Computed values

At the r2SCAN+rVV10 with HSE06 band edges level, 1L-PdSe2/1L-MoO3 (remark: unreliable, as it has next to no gap; this method failed a lab check: barrier for holes) shows a hole barrier from the lower sheet into the upper of -2.23 eV.
According to r2SCAN+rVV10, the cubic V(110)/cubic ZnTe(110) interface (remark: this method failed a lab check: work of separation) has a work of separation of 2.21 J/m².
According to r2SCAN+rVV10, the tetragonal SrWO4(001)/cubic GaAs(110) interface, fit 2 has a work of separation of 0.553 J/m², a shortest distance across of 2.06 Å and an interface dipole of -0.712 eV.
According to r2SCAN with HSE06 band edges, the GaP(110)–Eu interface (remark: this method failed a lab check: a barrier's change between two contacts on one III–V crystal; this method failed a lab check: a barrier's change between two nitrides or other such compounds on Si or Ge) has an electron barrier of 1.20 eV and a hole barrier of 1.03 eV.
According to r2SCAN+rVV10, the cubic CsPbBr3(100)/triclinic Nb2Se9(001) interface has a work of separation of 0.221 J/m², a shortest distance across of 3.45 Å and an interface dipole of 0.0844 eV.
At the r2SCAN+rVV10 level, the tetragonal Ni3P(110)/cubic BaS(100) interface (remark: this method failed a lab check: work of separation) shows a work of separation of 0.953 J/m².
At the r2SCAN+rVV10 level, the cubic PdCu3(110)/cubic In2O3(110) interface shows a shortest distance across of 1.90 Å and an interface dipole of -0.143 eV.
At the r2SCAN+rVV10 with HSE06 band edges level, a hexagonal C(0001) contact to tetragonal Cu2ZnGeSe4(101) (remark: this method failed a lab check: a barrier's change between two metals on one substrate) shows an electron barrier of -0.0818 eV and a hole barrier of 0.877 eV.
According to r2SCAN+rVV10, P63/mmc Ti2GaN(0001) on R-3m KLaS2(0001), fit 2 (remark: this method failed a lab check: work of separation) has a work of separation of 0.263 J/m².
According to r²SCAN, Sc9Al3O2 (space group P-3m1) has a net magnetic moment of 0.26 μB per atom.
At the r2SCAN+rVV10 with HSE06 band edges level, a hexagonal MoC(10-11) contact to hexagonal Li3N(10-10), fit 2 (remark: this method failed a lab check: a barrier's change between two metals on one substrate) shows an electron barrier of 0.0204 eV and a hole barrier of 1.99 eV.
According to r2SCAN+rVV10, the tetragonal CuInS2(101)/hexagonal BN(0001) interface has a work of separation of 0.238 J/m², a shortest distance across of 3.15 Å and an interface dipole of 0.223 eV.
According to r2SCAN+rVV10 with HSE06 band edges, a film of cubic KH(100) on rhombohedral GeTe(11-20) has a valence offset (film less substrate) of -0.998 eV and a conduction offset (film less substrate) of 2.80 eV.
According to r2SCAN with HSE06 band edges, the BeTe(110)–Sc3Si5 interface (remark: this method failed a lab check: a barrier's change between two contacts on one III–V crystal; this method failed a lab check: a barrier's change between two nitrides or other such compounds on Si or Ge) has an electron barrier of 1.30 eV and a hole barrier of 1.10 eV.
According to r²SCAN, a Nb3Mn gate on a-Al2O3 (remark: a learned potential made the glass) has a work function of the parted electrode of 3.79 eV and a unrelaxed work of separation of 2.76 J/m².
According to r2SCAN+rVV10 with HSE06 band edges, a cubic TiC(100) contact to tetragonal Sr4As2O(001) (remark: this method failed a lab check: a barrier's change between two metals on one substrate) has an electron barrier of 1.33 eV and a hole barrier of 0.422 eV.
According to r²SCAN, TlLaF4 (space group P4/mmm) has a density of 6.30 g/cm³, an energy above competing phases of 40 meV/atom and a cohesive energy of 5.18 eV/atom.
At the r2SCAN+rVV10 level, the orthorhombic V2B3(010)/tetragonal LaCuOSe(100) interface (remark: this method failed a lab check: work of separation) shows a work of separation of 1.95 J/m².
According to r2SCAN+rVV10, the cubic K2O(111)/cubic Si(110) interface, fit 2 has a work of separation of 0.523 J/m², a shortest distance across of 3.40 Å and an interface dipole of -3.02 eV.
At the r²SCAN level, HfTaN3 (space group Pnma) shows an energy given off on taking up solid Cu of 0.00 eV per Cu atom and a mass that the first step takes up as Cu of 0.0 %.
At the r2SCAN+rVV10 with HSE06 band edges level, a film of tetragonal AgLaOS(001) on orthorhombic AlTaO4(010) shows a valence offset (film less substrate) of 1.87 eV and a conduction offset (film less substrate) of -0.724 eV.
At the r2SCAN with HSE06 band edges level, a CoZr gate on a-SiO2 (remark: a learned potential made the glass; doubtful) shows a hole barrier of 5.81 eV.
According to r2SCAN+rVV10, the orthorhombic LaOS(201)/cubic GaAs(100) interface, fit 2 has a work of separation of 0.955 J/m², a shortest distance across of 1.87 Å and an interface dipole of -1.28 eV.
According to r2SCAN+rVV10, the orthorhombic SrN6(001)/orthorhombic Mg2SiO4(101) interface has a work of separation of 1.18 J/m², a shortest distance across of 2.18 Å and an interface dipole of 1.53 eV.
According to r2SCAN+rVV10, Mo(110) on ZrO2(101) (tetragonal zirconia structure) has a spacing of 1.51 Å.
At the r2SCAN+rVV10 level, the cubic InSb(110)/tetragonal InGaAs2(112) [zincblende (110)] interface shows a work of separation of 0.639 J/m², a shortest distance across of 2.66 Å and an interface dipole of -0.139 eV.
At the r2SCAN+rVV10 with HSE06 band edges level, the Os(0001)–WO3(001) interface shows an electron barrier of 0.325 eV.
At the r2SCAN+rVV10 with HSE06 band edges level, a film of cubic KCl(100) on cubic ZnTe(110), fit 2 shows a valence offset (film less substrate) of -2.94 eV and a conduction offset (film less substrate) of 1.62 eV.
At the r2SCAN+rVV10 level, the tetragonal TaMoN(001)/tetragonal ZnAl2Te4(100) interface (remark: this method failed a lab check: work of separation) shows a work of separation of 0.648 J/m².
According to r2SCAN+rVV10, the tetragonal TeO2(110)/tetragonal SrZnF4(112) interface has a work of separation of 0.644 J/m², a shortest distance across of 1.92 Å and an interface dipole of -0.0994 eV.
At the r2SCAN+rVV10 level, the cubic NbIr3(100)/hexagonal Si3N4(10-10) interface (remark: this method failed a lab check: work of separation) shows a work of separation of 3.42 J/m².
According to HSE06 with r2SCAN's spin-orbit shift, 1L-HfS2/1L-ZrSe2 has a calculated lower sheet's gap of 1.08 eV and a calculated upper sheet's gap of 2.01 eV.